Compound	Symmetry	Theory	Computed absorption onset energy minus bandgap [eV]	Photon energy hν at the 10 per micron onset of direct absorption [eV]	α_direct at λ = 589 nm [per μm]	Ideal solar cell efficiency η (thickness L = 0.5 μm, direct absorption) [%]
orthorhombic CuCoPtS4	Imma	r2SCAN shifted to the HSE06 gap	0.76	2.04	15	13.2